Computed values

Compound  System  Method  Remark  Result
W/o-ZrO2/W stack in short circuit ((001)-oriented Pca2_1 film, (110)-oriented metal)  8 cation planes thick, bcc W strained to fit the film, abrupt single-domain model, polarization counted from cubic fluorite, with 1/2 N added for each outermost cation at its top interface, at the bottom electrode  PBEsol on r2SCAN+rVV10 geometries  the same calculation in r2SCAN+rVV10 missed its lab check; includes any change in the interface's bonding  n-type Schottky barrier for P away from the electrode relative to P toward it -0.33 eV
short-circuited TiN(111)/Pca2_1-Hf0.5Zr0.5O2(001)/TiN(111) heterostructure with each electrode terminated by its Ti plane  8 cation planes thick, ordered alloy, rock-salt TiN strained to fit the film, abrupt single-domain model, polarization counted from cubic fluorite, with Zr in place of all the outermost cations at its top interface, at the bottom electrode  PBEsol on r2SCAN+rVV10 geometries  the same calculation in r2SCAN+rVV10 missed its lab check; electrons in the film probably pin an interface's barrier; includes any change in the interface's bonding  n-type Schottky barrier for P away from the electrode relative to P toward it 0.39 eV
polar o-phase (Pca21) Hf0.5Zr0.5O2 (111) layer between two grounded Pt (111) contacts  6 cation planes thick, ordered alloy, fcc Pt strained to fit the film, abrupt single-domain model, polarization counted from cubic fluorite, with Al in place of all the outermost cations and 1/2 O removed for each outermost cation at its top interface, at the top electrode  PBEsol on r2SCAN+rVV10 geometries  the same calculation in r2SCAN+rVV10 missed its lab check; an electrode reconstructed; includes any change in the interface's bonding  n-type Schottky barrier for P away from the electrode relative to P toward it -0.46 eV
shorted MIM structure with VN(001) plates and a (001)-oriented P4mm PbZr0.5Ti0.5O3 insulator  17 cation planes thick, ending in PbO, ordered alloy, rock-salt VN strained to fit the film, abrupt single-domain model  LDA on r2SCAN+rVV10 geometries  the same calculation in r2SCAN+rVV10 missed its lab check; carriers spilled into the film in r2SCAN+rVV10, so barriers and fields reflect a pinned band edge, not the interface; includes any change in the interface's bonding  n-type Schottky barrier for P away from the electrode relative to P toward it -0.51 eV
wurtzite-phase GaN (0001) layer between two grounded V-terminated VN (111) contacts  8 cation planes thick, rock-salt VN strained to fit the film, single domain  RPBE on r2SCAN+rVV10 geometries  the same calculation in r2SCAN+rVV10 missed its lab check; an interface reacted; carriers spilled into the film in r2SCAN+rVV10, so barriers and fields reflect a pinned band edge, not the interface; includes any change in the interface's bonding  n-type Schottky barrier for P away from the electrode relative to P toward it -2.05 eV
Mo/o-ZrO2/Mo stack in short circuit ((001)-oriented Pca2_1 film, (110)-oriented metal)  8 cation planes thick, bcc Mo strained to fit the film, abrupt single-domain model, polarization counted from cubic fluorite, with 1 O removed for each outermost cation at its top interface, at the top electrode  PBEsol with a finer k-mesh on r2SCAN+rVV10 geometries  the same calculation in r2SCAN+rVV10 missed its lab check; includes any change in the interface's bonding  n-type Schottky barrier for P away from the electrode relative to P toward it 0.65 eV
short-circuited WN(0001)/Pca2_1-ZrO2(001)/WN(0001) heterostructure with each electrode terminated by its W plane  8 cation planes thick, NiAs-type WN strained to fit the film, abrupt single-domain model, polarization counted from cubic fluorite  r2SCAN+rVV10  this method missed its lab check; the electrode is strained by up to 6.8%; includes any change in the interface's bonding  n-type Schottky barrier for P away from the electrode relative to P toward it -0.21 eV; eff. screening length -0.017 Å
a shorted capacitor of polar (Pca21) Hf0.5Zr0.5O2 (001) between RuAl(110) electrodes  8 cation planes thick, ordered alloy, CsCl-type RuAl strained to fit the film, abrupt single-domain model, polarization counted from cubic fluorite, with 1 O added for each outermost cation at its top interface, at the top electrode  TASK on r2SCAN+rVV10 geometries  the same calculation in r2SCAN+rVV10 missed its lab check; an electrode reconstructed; includes any change in the interface's bonding  n-type Schottky barrier for P away from the electrode relative to P toward it 0.25 eV
short-circuited WN(0001)/Pca2_1-HfO2(001)/WN(0001) heterostructure with each electrode terminated by its W plane  8 cation planes thick, NiAs-type WN strained to fit the film, abrupt single-domain model, polarization counted from cubic fluorite  TASK on r2SCAN+rVV10 geometries  the same calculation in r2SCAN+rVV10 missed its lab check; the electrode is strained by up to 6.7%; includes any change in the interface's bonding  n-type Schottky barrier for P away from the electrode relative to P toward it -0.56 eV
wurtzite-phase AlN (0001) layer between two grounded Ru (0001) contacts  8 cation planes thick, hcp Ru strained to fit the film, abrupt single-domain model, with 1/3 H added for each outermost cation at its top interface, at the top electrode  r2SCAN+rVV10  this method missed its lab check; sensitive to the k-mesh; includes any change in the interface's bonding  n-type Schottky barrier for P away from the electrode relative to P toward it 0.00 eV; eff. screening length 0.000 Å
short-circuited Mo(110)/wurtzite Al0.67Sc0.33N(0001)/Mo(110) capacitor  8 cation planes thick, ordered alloy with zigzag chains of the rarer cation, bcc Mo strained to fit the film, single domain, with 1/3 O added for each outermost cation at its top interface, at the bottom electrode  r2SCAN+rVV10  this method missed its lab check; an interface reacted; includes any change in the interface's bonding  n-type Schottky barrier for P away from the electrode relative to P toward it -0.43 eV; eff. screening length -0.018 Å
Ru/o-ZrO2/Ru stack in short circuit ((111)-oriented Pca2_1 film, (0001)-oriented metal)  6 cation planes thick, hcp Ru strained to fit the film, abrupt single-domain model, polarization counted from cubic fluorite, with 1/2 O removed and 1/2 F added for each outermost cation at its top interface, at the top electrode  LDA on r2SCAN+rVV10 geometries  the same calculation in r2SCAN+rVV10 missed its lab check; includes any change in the interface's bonding  n-type Schottky barrier for P away from the electrode relative to P toward it -0.29 eV
shorted metal-insulator-metal capacitor with VN(001) electrodes and a wurtzite Al0.67Sc0.33N(0001) dielectric  8 cation planes thick, ordered alloy with zigzag chains of the rarer cation, rock-salt VN strained to fit the film, abrupt single-domain model  spin-polarized r2SCAN+rVV10 on geometries relaxed without spin  the same calculation in r2SCAN+rVV10 missed its lab check; sensitive to spin; includes any change in the interface's bonding  n-type Schottky barrier for P away from the electrode relative to P toward it 0.97 eV
tetragonal BaTiO3(001) thin film (space group P4mm) with platinum (001) top and bottom electrodes shorted together  17 cation planes thick, ending in BaO, fcc Pt strained to fit the film, abrupt single-domain model, with Pb in place of all the outermost cations at its top interface, at the top electrode  PBEsol on r2SCAN+rVV10 geometries  the same calculation in r2SCAN+rVV10 missed its lab check; includes any change in the interface's bonding  n-type Schottky barrier for P away from the electrode relative to P toward it 0.25 eV
polar orthorhombic Hf0.5Zr0.5O2(001) thin film (space group Pca2_1) with silicon-terminated CoSi2(001) top and bottom electrodes shorted together  8 cation planes thick, ordered alloy, fluorite-type CoSi2 strained to fit the film, abrupt single-domain model, polarization counted from cubic fluorite, with 1 O added for each outermost cation at its top interface, at the bottom electrode  RPBE on r2SCAN+rVV10 geometries  the same calculation in r2SCAN+rVV10 missed its lab check; the electrode is strained by up to 5.1%; an electrode reconstructed; includes any change in the interface's bonding  n-type Schottky barrier for P away from the electrode relative to P toward it -0.03 eV
shorted MIM structure with nickel-terminated NiAl(001) plates and a (001)-oriented P4mm PbTiO3 insulator  16 cation planes thick, ending in TiO2 below and PbO above, CsCl-type NiAl strained to fit the film, abrupt single-domain model, at the bottom electrode  PBEsol on r2SCAN+rVV10 geometries  the same calculation in r2SCAN+rVV10 missed its lab check; carriers spilled into the film in r2SCAN+rVV10, so barriers and fields reflect a pinned band edge, not the interface; includes any change in the interface's bonding  n-type Schottky barrier for P away from the electrode relative to P toward it 1.28 eV